Ca-Pt-Al compound CaPt$_3$Al$_5$ in Pnma | DFT-r2SCAN | ΔE$_f$ -1.0 eV per atom
La-Pt-Ga compound La$_4$Pt$_3$Ga$_{16}$ in P4/mmm | DFT-r2SCAN | ΔE$_f$ -0.7 eV per atom
Ba-Pd-Ag-In compound BaPdAgIn in R3m | DFT-r2SCAN | ΔE$_f$ -0.5 eV per atom
RbLaHgS$_3$ (rubidium lanthanum mercury sulfide) in Cmcm | r2SCAN+rVV10 | ΔE$_f$ -1.5 eV per atom
La2PtAuAl6 in P4mm | DFT-r2SCAN | ΔE$_f$ -0.8 eV per atom
Pd-Cu-Sn compound Pd$_3$Cu$_2$Sn in Cmmm | DFT-r2SCAN | ΔE$_f$ -0.3 eV per atom
C$_{12}$H$_8$Br$_2$N$_4$Ni in P$\bar{1}$ | r2SCAN+rVV10 | ΔE$_f$ 0.0 eV per atom
LiLaIn$_2$Br$_6$ (lithium lanthanum indium bromide) in P2$_1$/c | r2SCAN+rVV10 | ΔE$_f$ -1.5 eV per atom
La-Pd-Zn compound La$_6$PdZn$_5$ in Cmmm | DFT-r2SCAN | ΔE$_f$ -0.4 eV per atom
C$_4$H$_{16}$Br$_3$CeO$_4$ in P$\bar{1}$ | r2SCAN+rVV10 | ΔE$_f$ -0.8 eV per atom
Mo-Cr-Pd compound MoCr$_3$Pd$_{12}$ in P4/mmm | DFT-r2SCAN | ΔE$_f$ -0.1 eV per atom
C$_6$H$_{10}$O$_3$ in P$\bar{1}$ | r2SCAN+rVV10 | ΔE$_f$ -0.4 eV per atom